Computed values

Crystal	Symmetry	System	Theory	Result
LaPtAuZn2	P4/nmm	-	WC	D(E) averaged from about 0.4 eV below to about 0.4 eV above E_F 0.583 states/eV per atom
Pb3SeSI2	P2/m	m/n superlattice, m = 2, n = 2	PET-MAD-S 1.6 (machine-learned potential)	mean atomic volume 36.9 Å³/atom